Computed values

* Zn2Ge2P3Sb (C2), -3.6% [010] uniaxial strain: r2SCAN (remark: without LO-TO splitting) highest optical phonon frequency at Γ 374 cm⁻¹